Simulation summary

crystal  symmetry  functional  remark  maximum zone-center phonon frequency (no LO-TO splitting) [cm-1]
tetragonal AlRh2Si  P4/mmm  MACE-MPA-0 (machine-learned potential)  without LO-TO splitting  383